{"compound": "Ac1 La1 O3", "space_group": "P3m1, #156", "method": "r²SCAN", "static dielectric constant": 25}
{"compound": "GaSbO4", "space_group": "P21/c", "method": "r2SCAN+rVV10", "average volume per atom [A^3/atom]": 11}
{"compound": "Al1 F2 H2 K1", "space_group": "P4/mbm, #127", "method": "r2SCAN+rVV10", "average volume per atom [A^3/atom]": 12}
{"compound": "pyrite-type CdS₂", "space_group": "Pa-3, #205", "method": "HSE", "calculated electronic band gap [eV]": 2.2}
{"compound": "Br5 Cs1 Sn2", "space_group": "Ima2, #46", "method": "r2SCAN+rVV10", "crystallographic density Dx [g/cm3]": 4.71, "E_coh [eV atom⁻¹]": 3.07}
{"compound": "Au1 O1 Ti3", "space_group": "Pm-3m, #221", "method": "r2SCAN+rVV10", "maximum local magnetic moment [μB]": 0.40, "μ_0M_s [T]": 0.32, "absolute value of the spin polarization at EF [%]": 56, "energetic preference for ferromagnetism over the lowest-lying alternative ordering [meV per magnetic atom]": 15}
{"compound": "Ba3 Si1 Sn3 Sr1", "space_group": "Imm2, #44", "method": "GGA-PBEsol", "total magnetic moment per atom [Bohr magnetons per atom]": 0.0}
{"compound": "Ca1 Na2 O2", "space_group": "P-3m1, #164", "method": "HSE06+D3", "average volume per atom [A^3/atom]": 13}
{"compound": "Li1 Ni1 Si1 Zn1", "space_group": "F-43m, #216", "method": "r²SCAN", "total magnetic moment per atom [Bohr magnetons per atom]": 0.0}
{"compound": "Li1 Mo1 Na1 O4", "space_group": "Imma, #74", "method": "r²SCAN", "average volume per atom [A^3/atom]": 12}
{"compound": "Al1 Ca2 O6 V1", "space_group": "R-3, #148", "method": "r²SCAN", "average volume per atom [A^3/atom]": 10}
{"compound": "Cu4 F2 P4 Sr3", "space_group": "I4/mmm, #139", "method": "r²SCAN", "total magnetic moment per atom [Bohr magnetons per atom]": 0.0}
{"compound": "KCdI3", "space_group": "R3c", "method": "vdW-DF3-opt2", "crystallographic density Dx [g/cm3]": 4.53}
{"compound": "Cs2 P2 Pt1", "space_group": "Cmcm, #63", "system": "temperature: 300", "method": "Boltzmann equation in r2SCAN", "directionally averaged lattice contribution to the thermal conductivity at 300 K (DFT, r2SCAN) [W/m·K]": 0.60}
{"compound": "LaAgCdAs2", "space_group": "P3m1", "method": "r2SCAN+rVV10", "average volume per atom [A^3/atom]": 24}
{"compound": "Al3 Be1 Ca1", "space_group": "I4mm, #107", "method": "r²SCAN", "electrical resistivity at 300 K [μΩ-cm]": 9}
{"compound": "scandium oxychloride", "space_group": "R-3m, #166", "method": "r²SCAN", "crystallographic density Dx [g/cm3]": 3.17, "energy above the lowest-energy combination of other phases [meV atom⁻¹]": -44, "E_coh [eV atom⁻¹]": 6.00}
{"compound": "Au2 Ca3 Ga5 Zn4", "space_group": "Immm, #71", "method": "a learned potential, at 300 K with vibrations, on a structure that the potential relaxed and DFT didn't", "MLIP atomic volume at 300 K with phonon contributions [A^3/atom]": 19.33}
{"compound": "Ba1 Na1 P1", "space_group": "P-62m, #189", "method": "HSE", "calculated minimum direct energy gap [eV]": 1.55}
{"compound": "Ca1 Cd1 In1 Y1", "space_group": "F-43m, #216", "method": "r²SCAN", "electrical resistivity at 300 K [μΩ-cm]": 20}
{"compound": "B2 Se4 Zn1", "space_group": "I-4, #82", "method": "evGW0 from PBE", "lowest direct quasiparticle bandgap at the evGW₀ level [eV]": 3.66}
{"compound": "H2 La2 Tl1", "space_group": "I4/mmm, #139", "method": "r²SCAN", "calculated electronic band gap [eV]": 0.0}
{"compound": "K1 P2 Re1", "space_group": "P6₃/mmc, #194", "method": "r2SCAN+rVV10", "average volume per atom [A^3/atom]": 19}
{"compound": "Pt1 Sn1 Zn1", "space_group": "F-43m, #216", "system": "wavelength: 633, thickness: 10", "method": "GGA-PBE", "lowest plasma energy Ep over electric-field directions [eV]": 7.64, "R(633 nm) [%]": 75, "quasi-static Q_LSPR (−ε1/ε2) at 633 nm": 1.66, "CIE L*": 79, "a*": 14, "b* value": 18}